First-principles data

We ran r2SCAN+rVV10 on P-6m2 TaN(10-10) on a Fd-3m PrMg2(111) substrate, coincidence cell 3 and found that its work of separation W_sep is 2.33 J/m2, its shortest film–substrate distance is 2.11 Å and its contact potential difference Φ(TaN) − Φ(PrMg2) is 2.19 eV.

We ran r2SCAN+rVV10 on Fd-3m La2Zr2O7(110) on a F-43m BeSe(110) substrate and found that its work of separation W_sep is 1.06 J/m2, its shortest film–substrate distance is 1.54 Å and its interface dipole (ID) is -1.75 eV.

When Cm InGa3N4(010) [wurtzite (11-20)] on I4/mmm Ba2ZrS4(001) is calculated with r2SCAN+rVV10, the work of separation W_sep is 0.786 J/m2, the shortest film–substrate distance is 2.46 Å and the interface dipole (ID) is 1.27 eV.

When Fm-3m TiC(100) on Fm-3m NiO(100) is calculated with r2SCAN+rVV10 (remark: this method failed a lab check: work of separation), the work of separation W_sep is 3.12 J/m2.

When P-3m1 ZrSe2(0001) on a P63/m Si3N4(0001) substrate is calculated with r2SCAN+rVV10, the work of separation W_sep is 0.400 J/m2, the shortest film–substrate distance is 2.71 Å and the interface dipole (ID) is -0.779 eV.

We ran r2SCAN+rVV10 on P4/mmm FeNi(001) on I4/mmm Ba2HfS4(001) (remark: this method failed a lab check: work of separation) and found that its work of separation W_sep is 1.54 J/m2.

When P63/mmc La(0001) on a F-43m BP(110) substrate, coincidence cell 3 is calculated with r2SCAN+rVV10 (remark: this method failed a lab check: work of separation), the work of separation W_sep is 2.60 J/m2.

We ran r2SCAN+rVV10 on Pnma Sr2Ge(100) on a R-3c Al2O3(01-12) substrate and found that its work of separation W_sep is 0.976 J/m2, its shortest film–substrate distance is 2.36 Å and its interface dipole (ID) is -1.15 eV.